{"compound": "cubic indium(III) oxide", "system": "Zn–Si defect pair (Zn_In–Si_In), charge +1, spin 1/2, on the In site with 6 O at a mean 2.19 Å and the In site with 6 O at a mean 2.19 Å, about C1 symmetry, nucleus: In with 6 O at 2.12 to 2.33 Å, 2.12 Å from the atom with the most spin", "method": "r2SCAN on HSE06 geometries", "remark": "a lower, rearranged state exists; the isotropic part lacks core polarization", "¹¹⁵In isotropic hyperfine constant [MHz]": -120, "axial component of the ¹¹⁵In hyperfine tensor, (A∥ − a_iso)/2 [MHz]": -3.72}
{"compound": "InGaZnO4", "space_group": "P2/m", "system": "Li on Zn's site next to W on In's site, Ga and Zn ordered in rows, charge 0, spin 1, on the In site with 6 O at a mean 2.19 Å, about C1 symmetry, nucleus: In with 6 O at 2.15 to 2.25 Å, 3.3 Å from the atom with the most spin", "method": "PBEsol on HSE06 geometries", "remark": "sensitive to the k-mesh; the isotropic part lacks core polarization", "¹¹⁵In isotropic hyperfine constant [MHz]": 497, "axial component of the ¹¹⁵In hyperfine tensor, (A∥ − a_iso)/2 [MHz]": 2.88}